PBE0-D3(BJ) on r2SCAN+rVV10 geometries predicts that one CO molecule in amorphous SiO2 (at one cell's bottleneck, in a ring of 8 Si and 8 O atoms, centred 2.08 Å from the nearest atom of the undisturbed glass, closest contact O to O 2.57 Å) (remark: not checked against measurements; a learned potential made the glass) has a barrier to permeation (highest point of the easiest path through the glass, relative to the free gas) of 0.86 eV and a barrier to diffusion (highest point of the easiest path through the glass, relative to the lowest site) of 1.23 eV.